Within HSE06 hybrid DFT, the (110) surface of V4Pt5Au (P4/mmm) (5.7 Å film) is found to have a calculated VBM–CBM gap of 0.00 eV.
Ag$_{2}$Cu$_{3}$AuI$_{8}$ (C2, no. 5) was studied in OFR2, where its calculated VBM–CBM gap equals 0.00 eV.
Within HSE06 hybrid DFT, the (100) surface of MgAg2TiSe4 (I-4) (8.9 Å film) is found to have a calculated VBM–CBM gap of 2.02 eV.
Within HSE12s, a (10$\bar{1}$0)-oriented surface of La$_{2}$Pd$_{6}$Al (P$\bar{3}$m1, no. 164) (5.0 Å slab) is found to have a calculated VBM–CBM gap of 0.00 eV.
Hf$_{2}$ZrCN$_{2}$ (Immm, no. 71) was studied in optB88-vdW, where its calculated VBM–CBM gap equals 0.00 eV.
Within HSE06 hybrid DFT, La$_{3}$Ni$_{2}$Au$_{2}$ (P$\bar{1}$, no. 2) is found to have a calculated VBM–CBM gap of 0.00 eV.
Cs$_{2}$CaI$_{4}$ (I4/mmm, no. 139) was studied in HSE06 hybrid DFT, where its calculated VBM–CBM gap equals 4.75 eV.
Within HISS, TcP3 (Pnma) is found to have a calculated VBM–CBM gap of 1.07 eV.
Within DFT (PBEsol), a (110)-oriented surface of Ti$_{4}$VPd$_{3}$ (P4/mmm, no. 123) (8.1 Å slab) is found to have a calculated VBM–CBM gap of 0.00 eV.
Within r2SCAN meta-GGA, a (010)-oriented surface of RuCoCu$_{2}$Al$_{5}$ (Imm2, no. 44) (6.2 Å slab) is found to have a calculated VBM–CBM gap of 0.00 eV.
Within SCAN+rVV10, a (110)-oriented surface of NiCuAl$_{2}$ (P4/mmm, no. 123) (4.1 Å slab) is found to have a calculated VBM–CBM gap of 0.00 eV.
The (010) surface of V2FePt3 (Cmmm) (5.7 Å film) was studied in PBEsol+DMFT (remark: not the ground state), where its calculated VBM–CBM gap equals 0.00 eV.
Sr$_{2}$Ni$_{2}$Sn$_{2}$N (C2/m, no. 12) was studied in r²SCAN+rVV10, where its calculated VBM–CBM gap equals 0.00 eV.
Within HSE06 hybrid DFT, the (11-20) surface of SrIn2P2 (R-3m) (4.1 Å film) is found to have a calculated VBM–CBM gap of 1.67 eV.
Within HISS, Pb$_{2}$Sn$_{2}$S$_{3}$Te (P$\bar{1}$, no. 2) is found to have a calculated VBM–CBM gap of 0.46 eV.
A (11$\bar{2}$0)-oriented surface of MgZn$_{2}$P$_{2}$ (P$\bar{3}$m1, no. 164) (7.8 Å slab) was studied in TASK, where its calculated VBM–CBM gap equals 2.11 eV.